Calculated properties

Crystal; Space group; System; Theory; Result
tetragonal BrClF2Pb2; P4mm; neutral lead antisite on the bromine site, 24 atoms/cell; GGA-PBE; "calculated largest energy gap near the Fermi level 1.681 eV; calculated E_LUMO − E_HOMO 0.000 eV"
NiSb2; Pnnm; neutral Sb vacancy, 24-atom cell, Ni-rich; PET-OMat-S (machine-learned potential); formation energy E_f 1.45 eV
TiNiGe2; Pmn21; (010) surface, 11.5 Å film; GGA-PBEsol; DOS near EF (about ±0.2 eV) 0.543 states/eV per atom
rhombohedral B4C; -; neutral boron vacancy (next to 5 B and 1 C), C-rich limit, 30-atom supercell; GGA-PBEsol; formation energy E_f 4.43 eV